When Hg<sub>2</sub>NF (R3m) is calculated with DFT (LDA), the energy of formation is -0.17 eV per atom.

When Cd3SeTe2 (P-3m1) is calculated with DFT-PBEsol, the energy of formation is -0.31 eV per atom.

When Fe3Si2O8 (P21/c) is calculated with PBE+U, the energy of formation is -2.37 eV per atom.

When Ga<sub>3</sub>PAsSb (P3m1) is calculated with PET-OMAD-S (machine-learned potential), the energy of formation is -0.23 eV per atom.

We ran DFT-PBE on NiFe8DySi2 (I41/amd) and found that its energy of formation is -0.26 eV per atom.

When PbTi<sub>2</sub>MnO<sub>6</sub> (R3) is calculated with DFT (LDA) (remark: doubtful: it includes the strain energy of another functional's geometry), the energy of formation is -2.68 eV per atom.

We ran SCAN on strontium gallium tantalate (C2/m) (remark: doubtful: it includes the strain energy of another functional's geometry) and found that its energy of formation is -3.08 eV per atom.

When Pb<sub>2</sub>Sb<sub>2</sub>O<sub>5</sub> (P-3m1) is calculated with r2SCAN+rVV10 (remark: doubtful: it includes the strain energy of another functional's geometry), the energy of formation is -1.02 eV per atom.